Computed values

compound	symmetry	case	functional	remark	result
monoclinic W₆Si₃C₂N	P2, #3	-	DFT (r2SCAN)	-	mean atomic volume 13.0 Å^3/atom
rhombohedral Ba₆Ni₅O₁₅	R32, #155	neutral missing Ba atom (8-fold site), 26-atom cell	DFT (PBEsol)	-	total spin moment per cell 2 μ_B; max. atomic spin moment m_s 0.991 μ_B
monoclinic HfSn₄SSe₉	Cm, #8	two-dimensional (2D) nanosheet, 2 layers	HSE06+D3	-	cleavage energy 0.23 J/m^2
monoclinic YSc₂In₃N₆	Cm, #8	neutral missing Sc atom (site 1 of 2), 24-atom cell	DFT (r2SCAN)	-	total spin moment per cell 3.001 μ_B; max. atomic spin moment m_s 0.373 μ_B
hexagonal ordered GaSe₀.₂₅S₀.₇₅	P-6m2, #187	Al substitutional on Ga (site 3 of 4), 1 in 32	r2SCAN+D3(BJ)	-	a-axis lattice constant 3.624 angstrom; c lattice constant 31.38 angstrom; average distance from the dopant site to its 4 nearest neighbors 2.343 angstrom; lattice volume change on a per-atom basis 0.041 %
monoclinic ordered PtS₀.₅Se₁.₅	P2₁/m, #11	-	HSE06+D3(BJ)	-	computed min. direct gap 0.496 eV
tetragonal LaScRhSi₂	I-4m2, #119	-	SCAN+rVV10	-	average DOS within approximately ±0.4 eV of the Fermi level 0.407 states/eV per atom
orthorhombic ZrNiGe (010) surface	Pnma, #62	7.7 Å film	DFT-LDA	doubtful: it includes the strain energy of another functional's geometry	specific surface energy 2.47 J/m^2
trigonal HfTi₃Si₂C₆	P3m1, #156	-	DFT (r2SCAN)	-	a-axis lattice constant 3.287 angstrom; c lattice constant 16.18 angstrom
tetragonal Zr₅GaSn₂	I4/mcm, #140	-	BEEF-vdW	-	computed band gap 0.00 eV
Fe4Ni	-	(10-11) film, about 8 Å thick ({733} on the underlying cubic axes), with Mn for the outermost Fe	DFT (r2SCAN)	-	net spin moment 2.54 μB/atom
L12 PtNi3	Pm-3m	Bi substituting for Ni, 1 in 24	MS-PBEl	doubtful	total spin moment per cell 20.71 μ_B
orthorhombic Ti₅Co₆Ni (001) surface	Immm, #71	5.9 Å film	DFT (PBEsol)	-	average DOS within approximately ±0.2 eV of the Fermi level 1.036 states/eV per atom
ZnCdHg2Te4	Cm	-	Stillinger-Weber (force field)	-	bulk modulus K 45 GPa
orthorhombic YWN₂	Pnma, #62	-	HISS	-	computed band gap 0.00 eV
monoclinic Cd₅STe₂Se₂	Cm, #8	-	DFT (r2SCAN)	-	formation enthalpy -0.54 eV atom⁻¹
monoclinic SrGeP₂O₈	C2/m, #12	Pb substitutional on Ge, 1 in 4	hybrid DFT (HSE06)	doubtful: it includes the strain energy of another functional's geometry	energy of substitution 3.22 eV
Ga5Al2As5Sb2	P1	Sn substituting for Ga (site 1 of 5), 1 in 10	hybrid DFT (HSE06)	-	computed maximum bandgap in the neighbourhood of the Fermi energy 0.964 eV; computed electronic gap between occupied and empty levels 0.000 eV
orthorhombic SrCuFeCoF₈	Cmm2, #35	-	DFT (r2SCAN)	doubtful: it includes the strain energy of another functional's geometry	formation enthalpy -2.63 eV atom⁻¹
tetragonal Ti₄NbRu₅ (110) surface	P4/mmm, #123	6.5 Å film	MACE-MPA-0 (machine-learned potential)	-	specific surface energy 2.30 J/m^2
tetragonal WFe₂Al	P4/mmm, #123	-	PBEsol+SOC	-	average DOS within approximately ±0.4 eV of the Fermi level 0.895 states/eV per atom
Sc6Sb2P	P-62m	neutral Sb vacancy, 27-atom cell, from the pure elements	DFT (r2SCAN)	-	ΔE_f 3.97 eV
VRuGa	I4mm	-	PET-OMat-S (machine-learned potential)	without LO-TO splitting	highest Γ-point phonon frequency 330 1/cm
monoclinic NbWMo₂C₂ (001) surface	P2₁, #4	18.2 Å film	DFT (PBEsol)	-	specific surface energy 3.55 J/m^2
tetragonal ZnHfN₂	I-42d, #122	-	hybrid DFT (HSE06)	-	computed min. direct gap 3.831 eV
ZnTiNb2O8	P2	neutral Nb vacancy (4-fold site), 24-atom cell	hybrid DFT (HSE06)	doubtful	computed maximum bandgap in the neighbourhood of the Fermi energy 1.529 eV
trigonal MgCuAs	P3m1, #156	neutral missing Cu atom (10-fold site), 54-atom cell, from the pure elements	DFT-LDA	doubtful: it includes the strain energy of another functional's geometry	ΔE_f -0.27 eV
TiBi2	I4/mcm	(101) surface, 6.7 Å film	hybrid DFT (HSE06)	-	E_vac − E_F 4.16 eV
monoclinic Ge₃SiC	C2/m, #12	N substitutional on C, 1 in 6	DFT (PBEsol)	-	energy of substitution -0.95 eV
Ba2MoO4	I4/mmm	neutral Mo vacancy, 35-atom cell	PBEsol+DMFT	-	maximum long-time d-shell magnetic moment in the paramagnetic phase 0.480 μ_B; max. d-shell μ_inst 1.637 μ_B
tetragonal Hf₂CrIr	P4/mmm, #123	-	optPBE-vdW	-	average DOS within approximately ±0.4 eV of the Fermi level 0.820 states/eV per atom; spin polarization near E_F -39.00 %; max. atomic spin moment m_s 1.076 μ_B
Pd4Bi3	I4/mmm	-	HSE03	-	computed band gap 0.00 eV